Calculated properties

Sr3ScSn6 (R-3c) | r2SCAN | electrons per atom (filled shells, Sc 3d): 1.8 | band centre from the Fermi level (filled shells, Sc 3d): -1.47 eV | electrons per atom (filled shells, Sn 5s): 1.5 | band centre from the Fermi level (filled shells, Sn 5s): -7.26 eV | electrons per atom (filled shells, Sn 5p): 3.1 | band centre from the Fermi level (filled shells, Sn 5p): -2.08 eV
Sr₂TaVO₆ (I4/m, tetragonal) | r2SCAN+U | gap slope with pressure: -13.5 meV/GPa | theoretical gap slope with log volume: 2.34 eV | theoretical least direct gap slope with log volume: 1.78 eV | log moment slope with log volume: 0.30 | hydrostatic bulk modulus: 173 GPa
Na₂Ce₃Br₈ (P1, triclinic) | r2SCAN+U | magnetisation: 0.16 T
Ir₆ZnGa₅ (Cmmm, orthorhombic) | r2SCAN | unscreened plasma energy of free electrons: 5.14 eV | lowest plasmon: 19.89 eV | sunlight absorbed by an opaque piece: 47 % | daylight through a 10 nm film: 28 % | width of hyperbolic range: 0.00 eV | mean interband ε2 from 800 to 2500 nm: 20